Computed values

[GGA-PBEsol] α-cristobalite SiO2(101) with 4.9 single silanols per nm², band of the O-H stretch of weakly hydrogen-bonded OH bonded to Si (the lower in wavenumber of 2 such; one mode per cell) at the reacting site before the step O-HfBr3* + H → O-HfBr2* + HBr (earlier: HfBr4 binds at O-H and loses Br as HBr), 1.6 nm² cell (remark: not checked against measurements; rough, from few k-points): integrated IR absorption intensity per cell, summed over both in-plane polarisations = 840 km/mol
[rev-vdW-DF2] hydroxylated m-HfO2(-111) surface (OH coverage: 2.3 nm⁻² terminal, 2.3 nm⁻² bridging), band of the antisymmetric Hf-O stretch of O bonded to two Hf and Ru (mixed with the antisymmetric Hf-O stretch of O bonded to three Hf and Ru; Ru-C stretch of CH bonded to two C and Ru; one mode per cell) at the reacting site after the step O-H* + RuCp2 → O-Ru(C5H5)* + CpH, cell area 1.3 nm² (remark: not checked against measurements; the product may have lower forms; less sure, as it couples to atoms that were held): IR band intensity per simulation cell (electric field along the surface normal) = 3.1 km/mol
[GGA-PBEsol] β-Si3N4(0001) with 6.0 NH2/nm² and 6.0 NH/nm², band of the bend of NH bonded to two Si (the higher in wavenumber of 2 such; 3 modes per cell) at the reacting site before the step N-H* + HfBr4 → N-HfBr3* + HBr, cell area 1.5 nm² (remark: not checked against measurements): IR band intensity per simulation cell (electric field along the surface normal) = 30 km/mol
[GGA-PBEsol] a-InGaZnO4 (6.9 OH/nm²), band of the Ga-O stretch of OH bonded to Ga (one mode per cell) at the reacting site before the step O-H* + O-SiMe2(NMe2)* → (O)2SiMe2* + HNMe2 (earlier: SiMe2(NMe2)2 binds at O-H and loses NMe2 as HNMe2), cell area 1.2 nm² (remark: not checked against measurements; one small patch, and a learned potential made the glass): IR band intensity per simulation cell (electric field along the surface normal) = 18 km/mol